Computed values

| compound | symmetry | system | theory | distance from Si to B (the 4 nearest B) [Å] | stretching force constant between Si and B (the 4 nearest B) [eV/Å²] |
|---|---|---|---|---|---|
| BN | F-43m | Si on N's site, charge -1 | r2SCAN | 1.79 | 27.1 |